{"formula": "Ag", "sg": "Fm-3m, no. 225", "case": "uniaxial [001] strain of +2%", "xc": "PET-OMat-S (machine-learned potential)", "energy relative to the unstrained cell [meV/atom]": 0.879, "uniaxial stress, positive in tension [GPa]": 0.868}
{"formula": "MnGeO3", "sg": "R3c", "case": "at 2.5 GPa", "xc": "PBEsol", "remark": "not the ground state", "largest spin moment on one atom [μB]": 4.423, "measured": "MnGeO3 (orthorhombic, Pbca) at ambient pressure: ordered moment = 4.37 μB (for Mn, 1.1 K, Mn I site)"}
{"formula": "Al4PAsSb2", "sg": "P3m1", "xc": "PBEsol", "remark": "without LO-TO splitting", "highest zone-center phonon frequency [cm⁻¹]": 420}
{"formula": "C2SiW", "sg": "R3m, no. 160", "xc": "PET-OMat-S (machine-learned potential)", "volume [Å³ per atom]": 11.7}